CuGa₂ (Fm3̄m) was studied in DFT-r2SCAN, where its shear modulus equals 35 GPa and its E equals 93 GPa. Mn₄NiSi₅ (P2₁2₁2₁) was studied in DFT-r2SCAN, where its shear modulus equals 99 GPa and its E equals 250 GPa. TaNbO₄ (I4₁md) was studied in DFT-r2SCAN, where its shear modulus equals 90 GPa and its E equals 241 GPa. Within DFT-r2SCAN, GdTe₂ (gadolinium ditelluride) (P4/nmm) is found to have a shear modulus of 26 GPa and an E of 67 GPa. Within r2SCAN+U, HfVO₃ (Pnma) is found to have a shear modulus of 72 GPa and an E of 185 GPa. CuCoO2 (C2/m) was studied in r2SCAN+U, where its shear modulus equals 61 GPa and its E equals 163 GPa. LiMn₂IrPt₂ (P4/mmm) was studied in DFT-r2SCAN, where its shear modulus equals 75 GPa and its E equals 189 GPa. MgSiO3 (Cmme) was studied in DFT-r2SCAN, where its shear modulus equals 34 GPa and its E equals 95 GPa. In the lab, MgSiO3 (orthorhombic perovskite, Pnma) shows a shear modulus of 184 GPa. In the lab, MgSiO3 (phase not stated) shows a Young's modulus of 90 GPa (ceramic).